First-principles data

| crystal | symmetry | system | functional | result |
|---|---|---|---|---|
| BaCuSi | P-6m2, no. 187 | (11-20) surface plane, 12.3 Å slab | HSE06 | DOS within ~0.2 eV of E<sub>F</sub> 0.583 states/eV per atom |
| Co<sub>3</sub>Zn | P4/mmm, no. 123 | - | PBEsol | DOS within ~0.2 eV of E<sub>F</sub> 1.152 states/eV per atom; Fermi velocity averaged over the Fermi surface 2.577 10⁵ m/s; spin polarisation of the electronic states near the Fermi level -67.67 %; isotropic shear modulus μ (Hill approximation) 85.72 GPa; Young's modulus (Voigt–Reuss–Hill average) 224.3 GPa; elastic constant C<sub>11</sub> 317.7 GPa |
| TaNb<sub>2</sub>W<sub>2</sub>Mo | Amm2, no. 38 | (010) surface plane, 6.8 Å slab | r2SCAN | DOS within ~0.2 eV of E<sub>F</sub> 0.948 states/eV per atom |
| TiRh<sub>2</sub>Al | I4/mmm, no. 139 | (100) surface plane, 4.1 Å slab | HISS | DOS within ~0.2 eV of E<sub>F</sub> 0.566 states/eV per atom |